DFT results

LAK predicts that SnSi5GeC5 (space group Pm) (remark: doubtful: it includes the strain energy of another functional's geometry) has an energy of mixing from SnSi5Ge6 and SnSi5C6 in the Pm structure of 287.9 meV/atom.